Task: estimate the GGA-PBEsol result for MnAl3 (P42/mnm) (+0.8% biaxial strain in the (001) plane).
Answer: magnetic moment 0.25 μB/atom

Task: estimate the HSE06 result for BaVF6 (barium vanadium fluoride) (R-3m).
Answer: magnetic moment 0.12 μB/atom

Q: What does LDA give for Pt2VS2Se4 (P-3m1) ((10-10)-layered antiferromagnetic order)?
A: The magnetic moment is 0.00 μB/atom.

Q: What does WC give for orthorhombic barium vanadium sulfide?
A: The magnetic moment is 0.11 μB/atom.

Q: What does GGA-PBEsol give for MnPd2Al4 (R-3m) (spins alternating (10-10) planes)?
A: The magnetic moment is 0.00 μB/atom.

Task: estimate the r²SCAN result for the Ti-Cu-Al compound TiCu2Al (P4/mmm) (ordered P4/mmm structure with 33% unlike-atom pairs).
Answer: magnetic moment 0.22 μB/atom

Q: What does LDA give for the Zr-Mn-Ir-Sn compound ZrMnIrSn (F-43m) (fixed TiMnIrSn cell)?
A: The magnetic moment is 0.00 μB/atom.

Q: What does AM05 give for the Cr-Fe compound Cr2Fe (P-3m1)?
A: The magnetic moment is 0.69 μB/atom.

Q: What does r²SCAN give for Ba3B2Cr3O12 (P-62m)?
A: The magnetic moment is 0.30 μB/atom.

Task: estimate the SCAN+rVV10 result for the Co-Pd-Pt compound Co4Pd4Pt5 (I4/m).
Answer: magnetic moment 0.82 μB/atom

Task: estimate the GGA-PBEsol result for the Sc-Mn compound ScMn2 (Fd-3m) (remark: doubtful).
Answer: magnetic moment 0.11 μB/atom

Task: estimate the GGA-PBEsol result for FeCuSi (Cmcm) (at 16 GPa).
Answer: magnetic moment 0.00 μB/atom

Task: estimate the HSE06 result for the Fe-Mo compound FeMo (P4/nmm) (remark: not the ground state).
Answer: magnetic moment 1.31 μB/atom

Q: What does MS2 give for Co2CrGe Heusler alloy?
A: The magnetic moment is 1.00 μB/atom.

Task: estimate the r²SCAN result for the Pd-Co-In compound Pd2Co3In3 (P-62m) (fixed Pd2Au3In3 cell).
Answer: magnetic moment 0.71 μB/atom

Q: What does r²SCAN give for Fe13Ge3 (iron germanide) (Pm-3m) (+1.5% uniaxial deformation along [110], cell otherwise fixed)?
A: The magnetic moment is 2.11 μB/atom.